Calculated properties

clean TiN(100) versus amorphous SiO₂ with a surface OH density of 4.1 per nm², initial uptake of tricarbonyl(trimethylenemethane)ruthenium after the inhibitor pyrrole (100 Pa; a full layer wherever it stays), precursor pressure of 10 Pa | transition-state theory on rev-vdW-DF2//r2SCAN+rVV10 (no better than guessing on published processes) (remark: this method missed its lab check on sticking probabilities; first steps on ideal surfaces, not a film's selectivity; one patch of a glass that a learned potential made; the limits are for a further step that takes 1 s or no time; the reference surface relaxed to a lower form; the slab has a lower form; this approach missed its lab check on selectivity; uptake on SiO2 is rough; uptake on TiN(100) is rough) | lower bound of log10 of the TiN(100)-to-SiO₂ uptake-rate ratio at 150 °C -18.3 | lower bound of log10 of the TiN(100)-to-SiO₂ uptake-rate ratio at 250 °C -15.6 | lower bound of log10 of the TiN(100)-to-SiO₂ uptake-rate ratio at 350 °C -13.2 | upper estimate of the log10 relative uptake rate, TiN (100) versus SiO₂, at 150 °C -12.4 | upper estimate of the log10 relative uptake rate, TiN (100) versus SiO₂, at 250 °C -8.0 | upper estimate of the log10 relative uptake rate, TiN (100) versus SiO₂, at 350 °C -4.8